First-principles data

[SevenNet-l3i5 (machine-learned potential)] monoclinic Fe₂NiPtB₄ (Pm), -2% biaxial strain in the (001) plane: atomic volume = 8.8 Å^3/atom
[MACE-MPA-0 (machine-learned potential)] orthorhombic K₂MgO₂ (Immm): lowest q = 0 optical phonon frequency ν_opt (minus sign if imaginary) = 75.18 1/cm